Computed values

We ran GGA-PBEsol on the (110) surface of MgSc3Fe2 (P4/mmm) (6.6 Å film) and found that its density of states within about 0.2 eV of the Fermi level is 1.399 states/eV per atom, its spin polarisation near the Fermi level is -46.50 % and its largest spin moment on one atom is 1.647 μB.
When Al3CrGe2La3 (10-10) (P-62m) (d_slab = 6.2 Å) is calculated with HSE, the density of states within about 0.2 eV of the Fermi level is 0.302 states/eV per atom, the spin polarisation near the Fermi level is -8.64 % and the largest spin moment on one atom is 3.995 μB.